First-principles data

Calculations on Co1 Fe1 Pt4 Ta2 in #65 with GGA-PBEsol yield an electronic DOS in a window of about ±0.2 eV centered on the Fermi energy of 0.659 states/eV per atom, a near-E$_{F}$ spin polarization of -49.63 %, a Voigt–Reuss–Hill shear modulus of 134.4 GPa, a VRH Young's modulus of 346.4 GPa, a largest on-site spin moment of 2.242 Bohr magnetons and a ν$_{H}$ of 0.289.
Calculations on Ag2 La1 Pd4 in #139 with HSE yield an electronic DOS in a window of about ±0.2 eV centered on the Fermi energy of 0.333 states/eV per atom.
Calculations on O1 S1 Sb1 in #139 (-1% uniaxial strain along [110]) with r²SCAN yield an electronic DOS in a window of about ±0.2 eV centered on the Fermi energy of 0.054 states/eV per atom, an elastic strain energy of 1.099 meV atom⁻¹ and a stress along the uniaxial loading direction (positive for tension) of -2.024 GPa.
Calculations on Ge2 Mo1 Nb1 in #156 with GGA-PBEsol yield an electronic DOS in a window of about ±0.2 eV centered on the Fermi energy of 0.538 states/eV per atom, a Voigt–Reuss–Hill shear modulus of 47.95 GPa, a VRH Young's modulus of 132.1 GPa, a C$_{11}$ of 182.0 GPa, a C$_{12}$ of 159.1 GPa and a C$_{13}$ of 178.2 GPa.
With HSE, we obtain for B1 Y5 in #166 (remark: doubtful: the average over energy may be far from the value at the Fermi level itself, and can even change the other way) an electronic DOS in a window of about ±0.2 eV centered on the Fermi energy of 1.138 states/eV per atom.
With WC, we obtain for Ge2 Hg1 Ni1 Y1 in #119 (+0.75% biaxial strain in the (001) plane) an electronic DOS in a window of about ±0.2 eV centered on the Fermi energy of 0.269 states/eV per atom.
With GGA-PBEsol, we obtain for Cu2 Ge4 V1 Zr1 in #99 an electronic DOS in a window of about ±0.2 eV centered on the Fermi energy of 0.288 states/eV per atom, a Voigt–Reuss–Hill shear modulus of 85.15 GPa, a VRH Young's modulus of 211.8 GPa, a C$_{11}$ of 233.3 GPa, a C$_{12}$ of 98.09 GPa and a C$_{13}$ of 92.89 GPa.
Calculations on As1 Cu2 in #129 with N12-SX yield an electronic DOS in a window of about ±0.2 eV centered on the Fermi energy of 0.261 states/eV per atom.
Calculations on HgMn4S2Te3 in R3m (on the lattice of HgZn4S2Te3) with GGA-PBEsol yield an electronic DOS in a window of about ±0.2 eV centered on the Fermi energy of 0.629 states/eV per atom, a near-E$_{F}$ spin polarization of -32.90 % and a largest on-site spin moment of 4.189 Bohr magnetons.
Calculations on Au2 Hf1 Sc2 in #164 with DFT-LDA yield an electronic DOS in a window of about ±0.2 eV centered on the Fermi energy of 1.075 states/eV per atom.
Calculations on In2PdNi in P4/mmm (+6.75% shear strain between [001] and [100]) with GGA-PBEsol yield an electronic DOS in a window of about ±0.2 eV centered on the Fermi energy of 0.401 states/eV per atom, a ⟨v$_{F}$⟩ of 7.824 10⁵ m/s, an elastic strain energy of 14.64 meV atom⁻¹ and a shearing stress (τ) of 4.434 GPa.
With GGA-PBEsol, we obtain for Co2Zn2Ge in P-3m1 an electronic DOS in a window of about ±0.2 eV centered on the Fermi energy of 0.616 states/eV per atom, a Voigt–Reuss–Hill shear modulus of 61.88 GPa, a VRH Young's modulus of 163.3 GPa, a C$_{11}$ of 255.9 GPa, a C$_{12}$ of 132.4 GPa and a C$_{13}$ of 76.81 GPa.